Within DFT-PBEsol, LaNiCu2 in P-1 is found to have a formation energy per atom of -0.20 eV per atom. Within BLYP, Zr_Ti in cubic Ti-W-Mn compound TiWMn₄ in F4̄3m (1-in-4 replacement) (remark: doubtful: it includes the strain energy of another functional's geometry) is found to have an energy of substitution of 0.46 eV. Ta2MoFe in Fm-3m was studied in DFT (LDA) (remark: doubtful: it includes the strain energy of another functional's geometry), where its formation energy per atom equals -0.19 eV per atom. Within TM, Rh substituting for Ag in alpha′-Ag3In in Pm-3m (1 in 24) (remark: doubtful: the average over energy may be far from the value at the Fermi level itself, and can even change the other way) is found to have a N(E) within ~0.4 eV of E_F of 0.346 states/eV per atom. Sn_B in rhombohedral KBO₂ in R3̄c (1-in-12 replacement) was studied in PBEsol+D3(BJ) (remark: doubtful: it includes the strain energy of another functional's geometry), where its energy of substitution equals 5.23 eV. A (101) slab of tetragonal Ca-Ni-Sn compound CaNi₄Sn₂ in I4/mcm (film thickness 13.6 Å) was studied in DFT-r2SCAN, where its average nearest-neighbor distance ⟨d_NN⟩ equals 2.531 Å, its film thickness (nucleus to nucleus) equals 12.76 Å and its shortest interatomic contact equals 2.303 Å. Mn6Co2Al7Ge in I4mm (middle pair) was studied in r2SCAN+rVV10, where its N(E) within ~0.4 eV of E_F equals 0.445 states/eV per atom, its spin polarization around the Fermi energy equals -25.37 %, its total spin magnetic moment of the cell equals 31.75 Bohr magnetons and its maximum local spin moment equals 2.979 Bohr magnetons. Within BEEF-vdW, Al substituting for Co in a sheet of CoPtSe4 (1 in 6) is found to have a work function φ of 5.82 eV.